First-principles data

| crystal | space group | system | theory | remark | result |
|---|---|---|---|---|---|
| IGZO | #10 | V(Zn)–V(O) pair, cation-ordered supercell, global-minimum configuration found per charge state | DFT-HSE06 | not checked against measurements | relaxation volume (charge +1, Fermi level at the valence band top) 1.5 Å³; relaxation volume (charge +1, Fermi level at the conduction band bottom) 5.2 Å³ |
| gas-phase dissociative electron attachment e⁻ + Cu(OMe) → Cu + OCH3⁻ | - | - | PBE0-D3(BJ)//ωB97X-D3(BJ) | not checked against measurements | thermochemical threshold energy at 0 K 0.86 eV |
| gallium zinc oxide (amorphous, 1 Ga per 2 Zn) | - | O atom (bonded to 2 Ga and 2 Zn; 3.88 Å from the defect) at an O vacancy (charge +2; the missing O was bonded to 1 Ga and 3 Zn; nearest metals Ga at 2.1 Å, Zn at 2.2 Å, Zn at 2.4 Å, Zn at 3.1 Å and Zn at 3.1 Å) | DFT-r2SCAN | not checked against measurements; a learned potential made the glass; without the cell's charged background, about 0.2 eV higher per unit of positive charge; with the core hole its sign may differ | initial-state O 1s binding-energy shift (relative to its element's mean in the defect-free film) 0.10 eV; initial-state O 1s binding-energy shift (relative to the same atom without the defect) 0.09 eV |
| gaseous Te(NHMe)2 | - | name: bis(methylamido)tellurium | ωB97M-V//ωB97X-D3(BJ) | - | Te 5p share of the orbital emptied by vertical ionization 95 %; root-mean-square radius of the orbital emptied by vertical ionization 1.6 Å |
| a free-standing (101) film of 8 cation layers cut from polar orthorhombic (Pca21) HfO2 | - | polar axis c, at -1.5% biaxial strain, with 1 × (OH⁻ added on the positive face and H⁺ added on the negative face) per 35 Å² cell | one-shot HSE06 on r2SCAN+rVV10 orbitals and geometries | not checked against measurements; sensitive to the arrangement of H; the k-mesh can miss a band edge | electron affinity (from the bulk band edge, polarization's positive face) 0.96 eV; electron affinity (from the bulk band edge, polarization's negative face) 0.83 eV |
| molybdenum | #229 | Hᵢ migration | DFT-r2SCAN | this method missed its lab check on activation energies | migration barrier for diffusion in three dimensions (without zero-point energy) 0.17 eV; migration barrier for diffusion in three dimensions (with zero-point energy) 0.13 eV |
| gaseous AlMe(OSiMe3) | - | name: methyl(trimethylsiloxo)aluminium | binary-encounter-Bethe (BEB) theory on Hartree-Fock orbitals with an ωB97M-V threshold | not checked against measurements | electron-impact ionization rate coefficient (Maxwellian electrons, kT = 2 eV) 8.2e-16 m³/s; electron-impact ionization rate coefficient (Maxwellian electrons, kT = 3 eV) 4.9e-15 m³/s; electron-impact ionization rate coefficient (Maxwellian electrons, kT = 5 eV) 2.7e-14 m³/s; electron-impact ionization rate coefficient (Maxwellian electrons, kT = 10 eV) 1.4e-13 m³/s |
| HfO2 on Si(001) | - | Hf atom (bonded to 5 O at 1.99 to 2.22 Å; 2.0 Å from the defect's centre; 2.6 Å into the amorphous HfO2 from the interface) at an O vacancy (charge +1; spin moment 1 μB; 0.9 Å into the amorphous HfO2 from the interface) in a stack | HSE06 ΔSCF | atoms' shifts narrowly missed their lab check; one small model of the interface; the mean of any spin-split line; includes a move of the unpaired electrons, which photoemission may not show; the frozen core made Hf's shifts 21% too large in test molecules | core-level Hf 4f binding-energy shift (relative to the same atom without the defect) 0.07 eV |
| CH3CH2CH2 adsorbed on Pt(111) | - | - | rev-vdW-DF2 | this method missed its lab check | formation energy (against CH4(g) and H2(g)) 1.24 eV |
| rhodium | #225 | point defect Cu(Rh) | DFT-r2SCAN | - | Bader charge of Cu 0.23 e; magnetic moment of Cu 0.0 μB; relaxation volume -1.5 Å³; shortest Cu-Rh distance 2.68 Å |
| NiSi2 | Fm-3m | randomly placed interstitial H atoms, 2.9 per 100 lattice sites | DFT-PBEsol | - | root-mean-square displacement of the atoms from their lattice sites 0.04 Å; largest principal strain against the perfect crystal at equal volume (in any cell, uncertain by up to 2 points) 0.6 %; mean number of Si neighbors of an interstitial 8; mean number of Ni neighbors of an interstitial 5.9 |
| aqueous Al(OH)F(H₂O)-OAl(OH)₂(H₂O) + HF + H₃O⁺ reaction (Al–O cleavage, Al₂O₃ cluster model) | - | 1 M pre-complexed etchant, +3 explicit H2O, new metal-ligand bond forms first | ωB97M-V/SMD//B3LYP-D4 | this method missed its lab check; the metal has fewer neighbors than in many solids, so may react far more easily than its film; the metal may hold too few waters; ωB97M-V's barriers on metals are below measured ones; forms with a further bridge, which can be much lower, were left out | gas-phase electronic part of the Gibbs energy barrier at 25 °C 38.6 kJ/mol; continuum solvation part of the Gibbs energy barrier at 25 °C 19.5 kJ/mol; zero-point part of the Gibbs energy barrier at 25 °C -3.8 kJ/mol; thermal enthalpy part of the Gibbs energy barrier at 25 °C -0.6 kJ/mol; entropic (-TΔS) part of the Gibbs energy barrier at 25 °C -0.2 kJ/mol |
| wurtzite Ga0.75Sc0.25N with Al on 33.3% of the cation sites | - | stress-free, one quasi-random Ga20Al16Sc12N48 cell, lowest unconstrained path found for polarization reversal in 48 formula units | DFT-PBEsol | not checked against measurements | switching barrier 80.7 meV per formula unit |
| α-cristobalite SiO2(101) with 4.9 single silanols per nm² | - | reaction O-BCl2* + NH3 → O-BCl(NH2)* + HCl (co-reactant's ligand exchange; following O-H* + BCl3 → O-BCl2* + HCl; the grafted B is bonded to one O of the surface), 1.63 nm² cell | r2SCAN+rVV10 | this method missed its lab check on barriers | activation barrier (from the adsorbed state) 1.01 eV; transition-state energy (relative to the separated reactants) -0.56 eV |
| gaseous SiF3(OCH2CF3) | - | name: trifluoro(2,2,2-trifluoroethoxy)silane | ωB97M-V without VV10//ωB97X-D3(BJ) | not checked against measurements | mean static electronic polarizability 7.76 Å³ |
| β-silicon nitride | - | point defect Feᵢ, charge +1, spin 3/2, about S6 symmetry, nucleus: Fe with 6 N at 2.44 Å, part of the defect and with the most spin | r2SCAN on HSE06 geometries | transition-metal guests' couplings missed their lab check; the orbital term is left out, and may be large | isotropic ⁵⁷Fe hyperfine coupling a -13.1 MHz; axial ⁵⁷Fe hyperfine coupling b (A∥ = a + 2b) -0.42 MHz |
| originally bare rutile-type TiO₂(110) slab with 7.8 O nm⁻² removed and 2 Cl added in place of each | - | removal of one surface atom as TiCl4(g), simulation cell with a 1.15 nm² cross-section parallel to the surface | rev-vdW-DF2//r2SCAN+rVV10 | not checked against measurements; a rebuilt layer, which a real surface needn't reach; an upper bound; sensitive to the slab's thickness | removal energy (at the easiest site found, with any ligands taken from the surface) 0.10 eV |
| gaseous TiOI2 | - | name: diiodooxotitanium | CCSD(T)//ωB97X-D3(BJ) | not checked against measurements | vertical ionization energy 9.83 eV; adiabatic ionization energy (the cation is rearranged) 9.41 eV; adiabatic electron affinity 2.71 eV |
| bixbyite In2O3 | Ia-3 | vacancy of O next to a vacancy of O, net spin 1 μB at charge +3 and 0 μB at charge +2, in a metastable form at charge +3 | r2SCAN + one-dimensional multiphonon theory with HSE06 coupling | one charge is never the lowest (negative U); the pair isn't bound at some charges; from an extrapolated curve; such values missed their lab check badly, and real capture can be far faster | direct multiphonon capture cross-section at 300 K (electron capture at charge +3) 6.7e-14 cm² |
| wurtzite AlN alloyed with Mg and Ti at 12.5% and 12.5% of the cation sites, respectively | - | cell relaxed to zero stress, single Al₃₆Mg₆Ti₆N₄₈ SQS, lowest-energy polarization inversion path found with no imposed uniformity, 48 f.u. | DFT (LDA) | not checked against measurements | switching barrier 69.8 meV per formula unit |
| layered hexagonal AlN doped with 16.7 cat% In, held flat | - | pinned to the wurtzite polymorph's (0001) surface mesh, biaxial in-plane strain of 0%, cation disorder from a single Al₄₀In₈N₄₈ SQS | r2SCAN+rVV10 | not checked against measurements | lattice constant a 3.172 Å; lattice constant c 4.659 Å |
| a-InGaZnO (In:Ga:Zn = 2:1:2) | - | In atom (neighbours O at 2.00, 2.06, 2.08 and 2.12 Å; nearest metal Ga at 3.15 Å; 2.1 Å from the defect) at an O vacancy (charge +2; the missing O was bonded to 3 In and 1 Zn; nearest metals In at 2.1 Å, Zn at 2.1 Å, In at 2.3 Å, In at 2.7 Å and In at 3.3 Å) | HSE06 ΔSCF on r2SCAN geometries | not checked against measurements; a learned potential made the glass; without the cell's charged background, about 0.2 eV higher per unit of positive charge | core-level In 3d binding-energy shift (relative to its element's mean in the defect-free film) 0.65 eV |
| pseudomorphic Cu on W(100) | - | - | DFT-PBEsol | the same calculation in r2SCAN+rVV10 missed its lab check on wetting | energy per atom to add monolayer 1 from the unstrained bulk metal (negative if it wets) -0.51 eV; energy per atom to add monolayer 2 from the unstrained bulk metal -0.22 eV; energy per atom to add monolayer 3 from the unstrained bulk metal 0.24 eV; change in surface energy from the first monolayer, against the bulk metal -0.82 J/m²; binding energy per atom of the first monolayer against free atoms (positive if bound) 4.58 eV; energy per atom to bury the first monolayer under the substrate's top layer 1.59 eV |
| anatase TiO₂ supercell of 8 formula units with 1 Ti replaced by Y and 1 Li added interstitially | - | most stable of the configurations tested, unstressed, P1 space group, axes in the ideal anatase setting with a ≤ b | r2SCAN+rVV10 | not checked against measurements; functionals give different space groups | lattice constant a 3.791 Å; lattice constant b 3.873 Å; lattice constant c 9.968 Å; volume per formula unit 36.59 Å³; largest deviation of a cell angle from 90° 0.3 degrees |